First-principles data

Crystal  Symmetry  Case  Functional  Remark  Result
Cs4Au2AsBi  Amm2  Sb atom occupying a Bi lattice site (SbBi), on 1 of 4 sublattice sites  GGA-PBEsol  -  ΔE_sub -0.31 eV
davemaoite (calcium metasilicate)  Pm-3m  Co atom occupying a Ca lattice site (CoCa), with 12.5% cobalt  GGA-PBEsol  doubtful: the cell's symmetry or starting geometry may have kept it from a lower structure  calculated largest gap near E_F 2.669 eV; calculated energy of the lowest unoccupied state relative to the highest occupied state 0.718 eV
Ti4C2AsP  P-6m2  -  PET-OMat-S (machine-learned potential)  -  V/N 13.0 Å3/atom
copper vanadium selenide (Cu3VSe4)  P-43m  -  AM05  -  V/N 21.3 Å3/atom
(110)-oriented Heusler Pd2MgSb surface  -  film 6.8 angstroms in thickness  GGA-PBEsol  -  E_surf 0.91 J m⁻²
Mn4MoTi  F-43m  neutral Ti-site vacancy (VTi), 24-site supercell, all Δμ = 0 relative to the elemental phases  GGA-PBEsol  -  defect formation enthalpy ΔH_f 3.89 eV
(11-20)-oriented MoTa2N3 surface  P-6m2  film 5.8 angstroms in thickness  HISS  doubtful: it includes the strain energy of another functional's geometry  E_surf 2.96 J m⁻²
Al3Cu  R-3m  Hg atom occupying an Al lattice site (HgAl) (site 1 of 4), on 1 of 24 sublattice sites  PET-OMAD-S (machine-learned potential)  -  ΔE_sub 0.57 eV
Ga2Mg6N  Fm-3m  -  r2SCAN+D3(BJ)+SOC  -  density of states within about 0.2 eV of the Fermi energy 0.411 states/eV per atom
(11-20)-oriented ZnLaSi surface  P-6m2  film 10.4 angstroms in thickness  GGA-PBEsol  -  density of states within about 0.2 eV of the Fermi energy 0.799 states/eV per atom
Nb2Mo2S3Se5  Cm  -  HISS  doubtful  calculated minimum direct band gap 0.582 eV
(001)-oriented CuAg4 surface  Cmcm  film 4.0 angstroms in thickness  HSE  doubtful: the k-mesh, or the interpolation on it, may be too coarse  density of states within about 0.2 eV of the Fermi energy 0.337 states/eV per atom